wurtzite AlN [P63mc], Ge on Al's site next to Ti on Al's site, charge +1, spin 1/2, about Cs symmetry, nucleus: N with 3 Al at 1.85 to 1.89 Å and 1 Ti at 2.03 Å, 2.03 Å from the atom with the most spin / r2SCAN on HSE06 geometries / quadrupole coupling eQVzz/h of ¹⁴N 0.43 MHz / net spin on the atom (in its Voronoi cell) 0.034 electrons
h-BN [P63/mmc], Mg on B's site next to N on B's site, at the measured lattice, charge +2, spin 1/2, about C1 symmetry, nucleus: N with 3 N at 1.27 to 1.36 Å, part of the defect, 4.04 Å from the atom with the most spin / r2SCAN on HSE06 geometries / quadrupole coupling eQVzz/h of ¹⁴N 1.20 MHz / net spin on the atom (in its Voronoi cell) -0.004 electrons
wurtzite gallium(III) nitride [#186], oxygen–iron defect pair (O_N–Fe_Ga), charge +1, spin 5/2, about Cs symmetry, nucleus: N with 1 Fe at 1.94 Å and 3 Ga at 1.95 to 1.96 Å, 1.94 Å from the atom with the most spin / r2SCAN on HSE06 geometries / quadrupole coupling eQVzz/h of ¹⁴N -0.62 MHz / net spin on the atom (in its Voronoi cell) 0.205 electrons